r2SCAN shifted to the HSE06 gap gives Mg2TaPd3Sb3 (Cc) an index of refraction at 589 nm approximately perpendicular to the bc-plane of 4.20, a refractive index at 589 nm at 5° to the c axis of 4.30 and a refractive index n along [010] at λ = 589 nm of 4.55.

r2SCAN+rVV10 shifted to the HSE06 gap predicts that C18H22N2O10 (P-1) has a refractive index at 589 nm in a direction 44° from the b axis of 1.52, a refractive index at 589 nm in a direction 47° from the b axis of 1.86 and an index of refraction at 32° to the a-axis for a wavelength of 589 nm of 2.09.

r2SCAN+rVV10 shifted to the HSE06 gap predicts that Eu(OH)Br·2H₂O (No. 129) has a n_o(589 nm) of 1.76 and a refractive index for 589 nm light polarised parallel to the c-axis of 1.74.

r2SCAN+U shifted to the HSE06 gap predicts that O₃PuV (No. 2) has a principal refractive index at 589 nm approximately along b* of 2.44, an index of refraction at 25° to the a-axis for a wavelength of 589 nm of 2.57 and a refractive index at 589 nm at 25° to the c axis of 2.89.

r2SCAN+rVV10 shifted to the HSE06 gap gives C₁₂H₂₀N₂O₂ (No. 2) an index of refraction at 51° to the a-axis for a wavelength of 589 nm of 1.55, a refractive index at 589 nm in a direction 43° from the b axis of 1.67 and an index of refraction at 40° to the a-axis for a wavelength of 589 nm of 1.97.

r2SCAN+rVV10 shifted to the HSE06 gap gives C₃₂H₂₀Cu₂Mo₄N₄O₁₇ (No. 2) an index of refraction at 36° to the a-axis for a wavelength of 589 nm of 1.77, a refractive index at 589 nm at 43° to the c axis of 2.08 and a refractive index at 589 nm in a direction 11° from the b axis of 2.19.

r2SCAN+rVV10 shifted to the HSE06 gap predicts that Cl₅CuGeRb₂ (No. 36) has a refractive index n along [100] at λ = 589 nm of 1.93, a refractive index n along [010] at λ = 589 nm of 1.83 and a refractive index for 589 nm light polarised parallel to the c-axis of 1.86.

r2SCAN shifted to the HSE06 gap predicts that Ca₂Li₃NbO₆ (No. 12) has a refractive index at 589 nm for light polarized nearly perpendicular to the ab plane of 1.89, an index of refraction at 7° to the a-axis for a wavelength of 589 nm of 1.94 and a refractive index n along [010] at λ = 589 nm of 1.96.

r2SCAN shifted to the HSE06 gap predicts that Nb9O21(PO4) (I-4) has a n_o(589 nm) of 2.23 and a refractive index for 589 nm light polarised parallel to the c-axis of 2.22.

r2SCAN+rVV10 shifted to the HSE06 gap gives vanadium oxytrifluoride (No. 1) a refractive index at 589 nm at 44° to the c axis of 1.80, a refractive index at 589 nm in a direction 35° from the b axis of 1.89 and an index of refraction at 34° to the a-axis for a wavelength of 589 nm of 1.99.

r2SCAN+rVV10 shifted to the HSE06 gap gives Rb3TaS4 (Pnma) a refractive index n along [100] at λ = 589 nm of 2.07, a refractive index n along [010] at λ = 589 nm of 2.09 and a refractive index for 589 nm light polarised parallel to the c-axis of 2.07.

r2SCAN+U shifted to the HSE06 gap gives Li4ZnMnO6 (C2) an index of refraction at 589 nm approximately perpendicular to the bc-plane of 2.23, a refractive index n along [010] at λ = 589 nm of 2.12 and a refractive index at 589 nm at 9° to the c axis of 2.55.

r2SCAN+rVV10 shifted to the HSE06 gap predicts that BeTe₂Zn (No. 160) has a n_o(589 nm) of 2.84 and a refractive index for 589 nm light polarised parallel to the c-axis of 2.87.

r2SCAN+rVV10 shifted to the HSE06 gap gives chalcopyrite lithium indium diselenide a n_o(589 nm) of 2.50 and a refractive index for 589 nm light polarised parallel to the c-axis of 2.51. Experiment gives LiInSe2 (Pna21) a refractive index of 2.4758 (single crystal, at 600 nm, greatest principal value, as-grown crystal, n_Z) and a refractive index of 2.2913 (single crystal, at 2000 nm, middle principal value, as-grown crystal, n_Y).

r2SCAN shifted to the HSE06 gap gives CuS₅Sr₂U (No. 36) a refractive index n along [100] at λ = 589 nm of 2.88, a refractive index n along [010] at λ = 589 nm of 2.80 and a refractive index for 589 nm light polarised parallel to the c-axis of 2.51.

r2SCAN+U shifted to the HSE06 gap predicts that Ca2TaVO6 (P21/c) has an index of refraction at 22° to the a-axis for a wavelength of 589 nm of 2.14, a refractive index at 589 nm in a direction 23° from the b axis of 2.19 and a refractive index at 589 nm at 50° to the c axis of 2.20.

r2SCAN shifted to the HSE06 gap gives NbNpO₆Rb (No. 74) a refractive index n along [100] at λ = 589 nm of 2.21, a refractive index n along [010] at λ = 589 nm of 2.17 and a refractive index for 589 nm light polarised parallel to the c-axis of 2.16.

r2SCAN+rVV10 shifted to the HSE06 gap gives Br₂Gd₂Ge (No. 164) a n_o(589 nm) of 2.04 and a refractive index for 589 nm light polarised parallel to the c-axis of 3.27.

r2SCAN+U shifted to the HSE06 gap gives AlFeO₅P (No. 14) an index of refraction at 27° to the a-axis for a wavelength of 589 nm of 1.61, a refractive index n along [010] at λ = 589 nm of 1.63 and a refractive index at 589 nm at 35° to the c axis of 1.64.

r2SCAN+U shifted to the HSE06 gap predicts that PbCdNiF6 (P-31c) has a n_o(589 nm) of 1.65 and a refractive index for 589 nm light polarised parallel to the c-axis of 1.64.

r2SCAN shifted to the HSE06 gap with spin–orbit coupling predicts that BaBrTeTl (No. 166) has a n_o(589 nm) of 2.92 and a refractive index for 589 nm light polarised parallel to the c-axis of 2.80.

r2SCAN+rVV10 shifted to the HSE06 gap predicts that Br₂F₂Os (No. 65) has a refractive index n along [100] at λ = 589 nm of 2.06, a refractive index n along [010] at λ = 589 nm of 2.36 and a refractive index for 589 nm light polarised parallel to the c-axis of 2.70.

r2SCAN+U shifted to the HSE06 gap gives Mn2Fe3Cr(PO4)6 (P1) a refractive index at 589 nm at 63° to the c axis of 1.85, an index of refraction at 18° to the a-axis for a wavelength of 589 nm of 2.07 and a refractive index at 589 nm at 27° to the c axis of 2.68.

r2SCAN+rVV10 shifted to the HSE06 gap predicts that CsLiPr2S4 (Cmcm) has a refractive index n along [100] at λ = 589 nm of 2.41, a refractive index n along [010] at λ = 589 nm of 2.34 and a refractive index for 589 nm light polarised parallel to the c-axis of 2.38.